Within LDA, B6N5Sb (Amm2) is found to have a calculated electronic band gap of 0.00 eV.

GaAlSb2 (P-4m2) (at 4 GPa) was studied in WC, where its calculated electronic band gap equals 0.45 eV.